First-principles data

Crystal, Symmetry, Case, Functional, Result
NiAs-type scandium monotelluride, P6₃/mmc, -, DFT (LDA), density of states within about 0.2 eV of the Fermi energy 0.783 states/eV per atom; average electron speed at the Fermi level 3.152 10⁵ m/s
bismuth oxytelluride, I4/mmm, -, WC, density of states within about 0.2 eV of the Fermi energy 0.067 states/eV per atom
Pd₃Bi, Pmmn, in the Pd₃Sn lattice, r²SCAN+rVV10, density of states within about 0.2 eV of the Fermi energy 0.507 states/eV per atom
Sc₄PdNi₂Cu, R3̄m, under biaxial strain of +0.5% in the (101̄0) plane, DFT-HSE06, density of states within about 0.2 eV of the Fermi energy 0.474 states/eV per atom; strain energy 0.457 meV/atom; ⟨σ∥⟩ (tension positive) 0.855 GPa